Calculated properties

Task: estimate the PBEsol result for the P impurity in the coherent twin boundary (Σ3 [1-10](111) symmetric tilt) of FCC Rh (with 1.33 solute atoms per square nanometre) (remark: the same calculation in r2SCAN missed its lab check).
Answer: segregation energy at the most stable site, relative to the most stable site in bulk Rh (negative = bound) -0.09 eV

Task: estimate the rev-vdW-DF2//r2SCAN+rVV10 result for the reaction In* + 3 F* + CH4(g) → In vacancy + InF2(CH3)(g) + HF(g) at a top In atom (originally bonded to 3 O and 3 F) on F-terminated bixbyite In2O3(111) (3.4 F nm⁻²) (in-plane supercell area: 1.78 nm2) (remark: r2SCAN+rVV10 missed its lab check on which materials etch).
Answer: overall reaction energy per atom removed 5.87 eV

Task: estimate the r²SCAN result for a missing oxygen atom (VO) in m-zirconium dioxide (4-fold Zr-coordinated O site, mean distance 2.21 Å, total magnetic moment 1 μB for q = +1 and 0 μB for q = 0, metastable configuration for q = +1) (remark: the host also self-traps holes; such energies were too low in their lab check).
Answer: vertical transition energy for radiative hole capture, initial charge state 0 2.10 eV and vertical optical transition energy for hole ionization at q = +1 3.74 eV

Task: estimate the r2SCAN-D4//ωB97X-D3(BJ) result for gaseous CuH(hfac) (name: (hexafluoroacetylacetonato)hydridocopper) (remark: not checked against measurements; the double hybrid and the other functionals disagree).
Answer: EA_vert 2.46 eV, electron affinity E(optimized neutral) − E(optimized anion) 2.74 eV and anion vertical detachment energy 3.44 eV

Task: estimate the HSE06-D3(BJ)//r2SCAN+rVV10 with a ωB97M-V cluster correction result for the etch step (*Si)(*SiH)2Si(OH) + H2O(g) + H2O(g) → (*SiH)2Si(OH)2 + *SiH + H2O(g) (H2O breaking the Si-Si back bond, with a second H2O as the proton's relay) on (110) surface of silicon with every outermost atom terminated by a single hydrogen atom (lateral cell size: 1.25 nm²) (remark: r2SCAN+rVV10 missed its lab check on barriers; a higher saddle may lie on the way).
Answer: activation energy from the adsorbed state 1.73 eV, transition-state energy minus the sum of the isolated reactant energies 0.99 eV and reverse barrier from the adsorbed products 1.95 eV

Q: What does r2SCAN + one-dimensional multiphonon theory with HSE06 coupling give for a vacancy of O in β-Ga2O3 (C2/m) (on the O site with 3 Ga neighbours at a mean 1.91 Å, net spin 1 μB at charge +1 and 0 μB at charge 0, in a metastable form at charge 0) (remark: one charge is never the lowest (negative U); the host also self-traps holes; such values missed their lab check badly, and real capture can be far faster)?
A: The hole capture cross section by direct multiphonon emission at 300 K for the defect in charge state 0 is 5.3e-16 cm².

Task: estimate the HSE06 on r2SCAN geometries result for an In atom (neighbours O at 2.08, 2.09, 2.11, 2.12 and 2.25 Å; nearest metal Ga at 3.12 Å; 4.31 Å from the defect) at an O vacancy (charge +1; the missing O was bonded to 1 In, 2 Ga and 1 Zn; nearest metals In at 1.8 Å, Ga at 2.1 Å, Zn at 2.1 Å, Ga at 2.2 Å and In at 3.8 Å) in amorphous In-Ga-Zn-O (In:Ga:Zn = 3:1:2) (remark: not checked against measurements; a learned potential made the glass; it may ionize in a larger cell; this method's Ga and In couplings were 30 to 70% too small in two measured radicals; the isotropic part lacks core polarization; this form is never the stable one in HSE06).
Answer: isotropic hyperfine constant A_iso of ¹¹⁵In 98.0 MHz, ¹¹⁵In hyperfine interaction along the principal axis of weakest coupling 96.0 MHz, middle eigenvalue of the In-115 hyperfine matrix (ordered by magnitude) 96.0 MHz and ¹¹⁵In hyperfine interaction along the principal axis of strongest coupling 102 MHz

Task: estimate the ωB97M-V//PBE0-D3(BJ) result for the gas-phase reaction YCp2Et → YCp2 + Et (remark: not checked against measurements).
Answer: BDE at 298 K 285.9 kJ/mol, ΔGr at 298 K and 1 bar 231 kJ/mol, ΔGr at 500 K and 1 bar 192 kJ/mol and ΔGr at 700 K and 1 bar 155 kJ/mol

Task: estimate the transition-state theory on optB88-vdW//r2SCAN+rVV10 result for the reaction N-H* + RuCpEt(CO)2 → N-Ru(C5H5)(CO)2* + C2H6 (RuCpEt(CO)2 = dicarbonyl(cyclopentadienyl)(ethyl)ruthenium) on AlN(0001) surface terminated by NH2 on three quarters of the top Al and by NH3 on the remaining quarter (1.00 nm² supercell, gas pressure 10 Pa) (remark: r2SCAN+rVV10 missed its lab check on sticking probabilities; a lower path may exist; the polar slab has an unscreened field; with estimated vibrations).
Answer: log10 of the net rate per site in s⁻¹ at 150 °C, ignoring competing reactions -24.6, log10 of the net rate per site in s⁻¹ at 250 °C, ignoring competing reactions -19.9, log10 of the net rate per site in s⁻¹ at 350 °C, ignoring competing reactions -16.7 and log10 of the net rate per site in s⁻¹ at 450 °C, ignoring competing reactions -14.3

Task: estimate the ωB97M-V/SMD//B3LYP-D4 result for TS3 (aqueous Ge–O cleavage by OH⁻, Ge(OH)F2-OGe(OH)3 cluster model of GeO2) (3 further explicit waters, etchant at 1 mol/L, associative path; at this point: 2 H transfers).
Answer: Wiberg bond index of the Ge–O bond to the leaving group 0.73, central Ge atomic charge (IAO) 1.82 e and IAO partial charge of the leaving oxygen atom -0.95 e

Q: What does r²SCAN give for an O atom (bonded to 1 Ga and 3 Zn; 2.79 Å from the defect) at interstitial H (charge -1; as H on metal; nearest metals In at 1.8 Å, Zn at 2.0 Å, Ga at 2.9 Å, Ga at 3.0 Å and Ga at 3.2 Å) in amorphous InGaZnO4 (remark: such values missed their lab check; a learned potential made the glass; usually not the lowest form at this charge; includes a lasting rearrangement of the glass)?
A: The oxygen-17 quadrupolar coupling C_Q is -2.98 MHz and the asymmetry parameter of the nuclear quadrupole interaction is 0.59.

Task: estimate the ωB97M-V//ωB97X-D3(BJ) result for the gas-phase dissociation AlCpH2⁺ → AlH2 + Cp⁺ (remark: not checked against measurements).
Answer: ΔE of dissociation at 0 K 3.58 eV